Simulation summary

H-terminated Si(111) with one H per top-layer Si atom, etch step (*Si)SiH2(OH) + HF(g) → *SiH + SiH2F(OH)(g) (HF breaking the last Si-Si back bond), surface unit cell of 1.15 nm² / rev-vdW-DF2//r2SCAN+rVV10 (remark: not checked against measurements) / E<sub>ads</sub> before reaction (negative = bound) -0.40 eV / reaction energy from the separated reactants to the separated products -1.18 eV / final-state energy before desorption, relative to the separated reactants -1.36 eV / reaction energy of the product desorption step 0.18 eV